{"formula": "4H-SiC", "sg": "#186", "case": "As_Si-Si_C complex, 4H polytype, charge -1, on the C site with 4 Si at 1.88 to 1.90 Å and the Si site with 4 C at 1.88 to 1.89 Å, atom: As with 3 C at 2.06 to 2.07 Å and 1 Si at 2.23 Å, part of the defect", "xc": "HSE06 ΔSCF on r2SCAN geometries", "remark": "such values missed their lab check", "core-level As 3d binding-energy shift (relative to As on Si's site at charge +1) [eV]": -2.87}